Calculated properties

* hydroxylated α-cristobalite SiO2(101) (single silanols, 4.9 OH/nm²), band of the bend of CH bonded to two C and Ru (mixed with the C-C stretch of CH bonded to two C and Ru; the 3rd highest in wavenumber of 5 such; 2 modes per cell) at the reacting site before the step O-Ru(C5H5)* + HCOOH → O-Ru(O2CH)* + CpH (earlier: RuCp2 binds at O-H and loses Cp as CpH), 1.6 nm² cell: r2SCAN+rVV10 (remark: such values missed their lab check in r2SCAN+rVV10) intensity-weighted ⟨ν̃_harm⟩ 1055 cm-1, vibrational wavenumber in the harmonic approximation with hydrogen exchanged for deuterium 774 cm-1